According to SCAN+rVV10, FeSn2 in Fddd (remark: doubtful: it includes the strain energy of another functional's geometry) has a heat of formation of 0.08 eV atom⁻¹. According to r2SCAN+rVV10, W2TiS2Se4 in P3m1 (remark: doubtful: it includes the strain energy of another functional's geometry) has a heat of formation of -0.87 eV atom⁻¹. According to GAM, TaW5Ti in Fmm2 has a heat of formation of -0.01 eV atom⁻¹. At the r2SCAN meta-GGA level, Pb4ZnS3Se2 in I4mm shows a heat of formation of -0.61 eV atom⁻¹. At the SG4 level, In2SnI4 in C2/m shows a heat of formation of -0.51 eV atom⁻¹. According to r2SCAN+rVV10, BaPbCoGe2 in I4mm has a heat of formation of -0.25 eV atom⁻¹. According to r2SCAN meta-GGA, Ca3Sc2Cr2As2O5 in I4/mmm (remark: doubtful: it includes the strain energy of another functional's geometry) has a heat of formation of -2.48 eV atom⁻¹. At the HSE06 hybrid DFT level, ordered Sn0.5Ge1.5Pb5 in R3m (remark: doubtful: it includes the strain energy of another functional's geometry) shows a heat of formation of 0.26 eV atom⁻¹. According to DFT (PBEsol), Cd2Pb in Fm-3m has a heat of formation of 0.18 eV atom⁻¹. At the HSE06 hybrid DFT level, NbRuCo in P63/mmc shows a heat of formation of -0.11 eV atom⁻¹. At the DFT (PBEsol) level, Ba3Pd2P4 in C2/m shows a heat of formation of -0.99 eV atom⁻¹. At the RPA@r2SCAN level, LaTiP2 in R-3m (remark: doubtful: it includes the strain energy of another functional's geometry) shows a heat of formation of -1.31 eV atom⁻¹. According to PET-OMat-S (machine-learned potential), Fe6ZnGe in P4/mmm has a heat of formation of -0.05 eV atom⁻¹. According to MS2, rutile-type TaO2 (remark: doubtful: it includes the strain energy of another functional's geometry) has a heat of formation of -2.55 eV atom⁻¹. At the PET-OMat-S (machine-learned potential) level, Ag4Pt4Bi in I4/mmm shows a heat of formation of 0.02 eV atom⁻¹. According to MACE-MPA-0 (machine-learned potential), U2RhC2 in I4/mmm has a heat of formation of -0.36 eV atom⁻¹. According to HSE06 hybrid DFT, AgAuIn2S4 in P2221 (remark: doubtful: it includes the strain energy of another functional's geometry) has a heat of formation of -0.44 eV atom⁻¹. According to r2SCAN meta-GGA, CaCdAl4Ge2 in R-3m has a heat of formation of -0.16 eV atom⁻¹. According to revTPSS, ordered W0.75Mo0.25Se0.5Te1.5 in P3m1 (remark: doubtful: it includes the strain energy of another functional's geometry) has a heat of formation of -0.25 eV atom⁻¹. At the TM level, Sn3ZnS4 in R-3m (remark: doubtful: it includes the strain energy of another functional's geometry) shows a heat of formation of -0.46 eV atom⁻¹. According to LAK, Ti4Ga2Sn5Ge in Cm (remark: doubtful: it includes the strain energy of another functional's geometry) has a heat of formation of -0.09 eV atom⁻¹. At the PET-OMAD-S (machine-learned potential) level, Ta7Mo in P4/mmm shows a heat of formation of -0.04 eV atom⁻¹. According to LAK, RhCu2Al4 in Cmmm (remark: doubtful: it includes the strain energy of another functional's geometry) has a heat of formation of -0.48 eV atom⁻¹. At the HSE06 hybrid DFT level, SrMnSi in P4/nmm (remark: doubtful: it includes the strain energy of another functional's geometry) shows a heat of formation of -0.09 eV atom⁻¹.